With rev-vdW-DF2, we obtain for Al(CH₃)₂ on the (001) face of Al/Cu-terminated η2-CuAl in the b < c < a setting a shortest bond from adsorbate Al to surface Al of 2.59 Å, a closest Al(ads)–Cu(surf) contact of 2.69 Å, a closest C(ads)–Al(surf) contact of 2.20 Å, a d_max(Al-C) within the adsorbate of 2.16 Å and a d_max(C-H) within the adsorbate of 1.11 Å.